Q: What does r²SCAN give for BiPbHg (space group No. 187)?
A: The crystal density is 11.35 g/cc, the decomposition energy ΔEd (compound minus competing phases) is 67 meV per atom, the atomisation energy per atom is 1.79 eV atom⁻¹ and the N(EF) is 0.47 per eV per atom.